Computed values

* Ag2GeF6 in P2_1/c, no. 14: r2SCAN shifted to the HSE06 gap refractive index at long wavelengths 1.58, electronic permittivity 2.49, refractive index at 589 nm 1.59, birefringence at long wavelengths 0.028, birefringence at 589 nm 0.030, Abbe number 60
* LaBiCu2O2S2 in P4mm: r2SCAN shifted to the HSE06 gap refractive index at long wavelengths 2.80, electronic permittivity 7.81, refractive index at 589 nm 3.03, birefringence at long wavelengths 0.115, birefringence at 589 nm 0.042, onset of direct absorption at 1 per μm 1.46 eV